Computed values

Pd8Ga6SnGe (R3), +0.5% biaxial strain in the (0001) plane; r²SCAN; V/N 15.4 Å³/atom
rhombohedral intermetallic Ta2MoCo9 (R3m); MACE-MPA-0 (machine-learned potential); lowest Γ-point phonon frequency excluding acoustic modes (imaginary reported as negative) 85.10 1/cm
In2GaAs3 (C2/m), -1% biaxial strain in the (001) plane; HSE06; theoretical band gap 0.00 eV
cubic intermetallic Y3FeSn (Pm-3m); PBEsol; electronic density of states near the Fermi level (within about 0.2 eV) 0.792 states/eV per atom
tetragonal Ga2SiSe (I-42d), under +3% shear between [100] and [001]; HSE06 (remark: doubtful: two programs disagree under PBEsol); shortest bond length from Ga to its first coordination sphere 2.377 Å
antiperovskite InSc3N (Pm-3m), uniaxial strain ε = +1.5% along [001]; PBEsol; electronic density of states near the Fermi level (within about 0.2 eV) 0.470 states/eV per atom; E_strain 2.369 meV/atom; uniaxial stress σ (positive in tension) 3.000 GPa
tetragonal Mn2LaSi2C (P4/mmm), antiferromagnetic order between adjacent (100) planes; r²SCAN; electronic density of states near the Fermi level (within about 0.4 eV) 0.492 states/eV per atom; highest spin moment of any atom 2.271 μB
CaNb2S6 (C2/m); r²SCAN; effective mass of electrons 1.11 mₑ